When a neutral interstitial N atom (N_i) in Cr7Se8 (C2/m, No. 12) (30-atom simulation cell) is calculated with LDA, the N(E) within ~0.4 eV of EF is 0.580 states/eV per atom, the near-EF spin polarization is 5.25 %, the total spin moment per cell is 7.549 Bohr magnetons and the largest local magnetic moment (spin contribution) is 3.238 Bohr magnetons.
When a (100) slab of CrHf2Si2 (P4/mbm, No. 127) (9.6-Å-thick slab) is calculated with HSE06, the N(E) within ~0.2 eV of EF is 0.364 states/eV per atom, the near-EF spin polarization is -13.92 % and the largest local magnetic moment (spin contribution) is 3.423 Bohr magnetons.
We ran HSE06 on a neutral Bi vacancy (7-fold site) in MnBi2S4 (C2/m) (28-atom cell) (remark: not the ground state) and found that its calculated widest gap in the density of states around EF is 0.749 eV, its calculated E_gap (HOMO-LUMO) is 0.058 eV, its total spin moment per cell is 17 Bohr magnetons and its largest local magnetic moment (spin contribution) is 4.531 Bohr magnetons.
When AcNaPo2 (R-3m, No. 166) is calculated with r2SCAN, the atomic volume is 39.4 Å³/atom.
We ran r2SCAN on Pt substituting for Co (Pt_Co) in ThCr2Si2-type Co2LaSi2 (1 out of 10) and found that its a is 3.966 Å, its c-axis length is 10.31 Å, its ⟨d⟩ from the doped site to its 4 NNs is 2.401 Å and its lattice volume change on a per-atom basis is 1.347 %.
We ran HSE06 on Cu4Sr3BaO6 (P1, No. 1) and found that its calculated band-gap energy is 3.51 eV.
When HfPd2In (P4/mmm) is calculated with HSE06, the calculated band-gap energy is 0.00 eV. When HfPd2In (Heusler, Fm-3m) is measured, the band gap is 0 eV (a metal, no gap).
When Cd substituting for In (Cd_In) (9-fold site) in In5Ag (I4/mcm, No. 140) (1 out of 20) is calculated with LDA, the N(E) within ~0.4 eV of EF is 0.360 states/eV per atom.
We ran PBEsol on a film with its surfaces parallel to the (110) planes of Pt5Rh4 (t_film ≈ 12 Å, surface ∥ parent {100}_cubic) and found that its workfunction is 5.56 eV.
When a neutral vacant Br site (Va_Br) in H4MnO2Br2 (C2/m, No. 12) (36-atom simulation cell) is calculated with optB88-vdW (remark: not the ground state), the total spin moment per cell is 19 Bohr magnetons and the largest local magnetic moment (spin contribution) is 4.380 Bohr magnetons.
When Si substituting for Se (Si_Se) (site 1 of 3) in Ag3PSe4 (Pmn2_1, No. 31) (dopant: Si, 12.5%) is calculated with DD-PBE0 (remark: doubtful), the total spin moment per cell is 0.500 Bohr magnetons and the largest local magnetic moment (spin contribution) is 0.122 Bohr magnetons.
When a (110) slab of NbGaO4 (I4_1md, No. 109) (9.3-Å-thick slab) is calculated with r2SCAN, the E_vac − E_CBM is 5.21 eV.
We ran HISS on a (11-20) slab of ReCsF6 (R-3, No. 148) (12.1-Å-thick slab) and found that its net magnetization is 0.25 μB/atom.
We ran r²SCAN+D3(BJ)-ATM on a neutral vacant Ta site (Va_Ta) in Ta2O5 (Cmcm, No. 63) (42-atom simulation cell) and found that its total spin moment per cell is 1 Bohr magnetons and its largest local magnetic moment (spin contribution) is 0.509 Bohr magnetons.
We ran r2SCAN on Fe substituting for Co in HfCo6Si6 (P6/mmm) (16.7% Fe) and found that its a is 4.853 Å, its c-axis length is 7.519 Å, its ⟨d⟩ from the doped site to its 10 NNs is 2.424 Å and its lattice volume change on a per-atom basis is 0.779 %.
When Ga2NiBa (P2_1/m, No. 11) is calculated with PBEsol, the atomic volume is 21.2 Å³/atom.
We ran r2SCAN on Fe9ZrHf2 (R-3m, No. 166) and found that its N(E) within ~0.4 eV of EF is 0.496 states/eV per atom, its near-EF spin polarization is -18.06 % and its largest local magnetic moment (spin contribution) is 2.621 Bohr magnetons.
We ran r²SCAN+D3(BJ)-ATM on the (110) surface of thortveitite-type Sc2Ge2O7 (C2/m) (5.1 Å film) (remark: doubtful: it includes the strain energy of another functional's geometry) and found that its surface energy is 1.17 J/m^2.
We ran LDA on a neutral Ti vacancy in Ti2Ir (I4/mmm) (27-atom cell) and found that its N(E) within ~0.4 eV of EF is 0.849 states/eV per atom.
When a (11-20) slab of Au2MgBa (R-3m, No. 166) (14.1-Å-thick slab) is calculated with PBEsol, the surface energy is 0.75 J/m^2.
We ran HISS on a neutral vacant Ge site (Va_Ge) in a sheet of GeS (32-atom simulation cell) and found that its calculated widest gap in the density of states around EF is 2.082 eV and its calculated E_gap (HOMO-LUMO) is 2.082 eV.
We ran r2SCAN on a neutral Ti-on-Ta antisite (Ti_Ta) (next to 5 Si, 6 Ta and 4 Ti) in Ta5Ti5Si6 (Amm2, No. 38) (32-atom simulation cell) and found that its average outward displacement of the defect's nearest neighbors is 0.002 Å and its largest displacement magnitude among host-lattice atoms is 0.042 Å.
When a (001) slab of baryte-type MnCsO4 (4.0-Å-thick slab) is calculated with r²SCAN+rVV10, the VBM depth below vacuum is 7.45 eV.
We ran PET-OMAD-S (machine-learned potential) on a (110) slab of Pd3ZrSc2 (P4/mmm, No. 123) (6.8-Å-thick slab) and found that its surface energy is 1.28 J/m^2.
When CsNa2H2F (Immm) is calculated with PBEsol, the frequency of the lowest Γ-point optical mode (negative values denote imaginary frequencies) is 76.46 cm^-1.
When Tl3Rb6AsP2 (C2, No. 5) is calculated with MACE-MPA-0+D3(BJ) (machine-learned potential), the compression modulus is 19 GPa.
We ran r2SCAN on a neutral Ti-on-Ta antisite (Ti_Ta) in TaTiSi (P31m, No. 157) (27-atom simulation cell) and found that its N(E) within ~0.4 eV of EF is 0.716 states/eV per atom.
We ran HSE06 on PbCd5S6 (C2/m, No. 12) and found that its compression modulus is 74 GPa.
When a (10-10) slab of PtMnF6 (R-3, No. 148) (4.5-Å-thick slab) is calculated with HSE06 (remark: not the ground state), the largest local magnetic moment (spin contribution) is 3.755 Bohr magnetons.
We ran HSE12s on In2Pd9La (P4/mmm, No. 123) and found that its N(E) within ~0.4 eV of EF is 0.327 states/eV per atom.
When VTiN (P2_1/c, No. 14) is calculated with PBEsol, the atomic volume is 11.0 Å³/atom.
When Cd substituting for Li (Cd_Li) in trigonal LiKSO4 (1 out of 6) is calculated with r²SCAN+D4, the total spin moment per cell is 1 Bohr magnetons and the largest local magnetic moment (spin contribution) is 0.193 Bohr magnetons.